Computed values

Formula; Space group; Theory; Result
UPb3; Pm-3m; r²SCAN; "interband contribution to ε2 at 3 eV 14; interband contribution to ε2 at 5 eV 8.8"
Cu2YLaO2Te2; P4mm; r²SCAN; VB1–VB2 splitting 0.00 eV
FeTa3; P21/m; r²SCAN; "ρλ along the worst axis 32.7 ×10⁻¹⁶ Ω m²; current spin polarisation P -16 %"
Ga2CoTa6; P-62m; r²SCAN; E_form -0.25 eV/atom